Computed values

PET-MAD-S 1.6+D3(BJ) (machine-learned potential) run on body-centered cubic Ar finished: cell volume per atom = 40 A^3/atom
BEEF-vdW run on TlAuSe (Cmcm), on the lattice of KAuSe finished: electron band mass = 0.32 m₀
HSE06 run on In3Ga3PAs5 (R3), under uniaxial strain of -1% in the [0001] direction finished: calculated Eg^dir = 0.548 eV
rev-vdW-DF2 run on Sc4As3P (Pm-3m) finished: cell volume per atom = 20 A^3/atom
LAK run on MgZr3N4 (I4/mmm) finished: density of states within about 0.2 eV of the Fermi energy = 0.216 states/eV per atom
r2SCAN-L run on MgSiCl6 (R-3) finished: electron band mass = 0.84 m₀
HSE06 run on Ba2ZnO3 (Immm), +1% uniaxial strain along [100] finished: calculated band gap Eg = 2.1 eV
r2SCAN run on Zn2Cd3S3Te2 (R3m) (remark: doubtful: the gap is so narrow that the bands may be inverted) finished: electron band mass = 0.12 m₀